When a Bi substitutional on Sn in SnGe₁₁ (space group Cm) (1 in 4) is calculated with DFT-r2SCAN, the density of states within about 0.4 eV of the Fermi level is 0.138 states/eV per atom.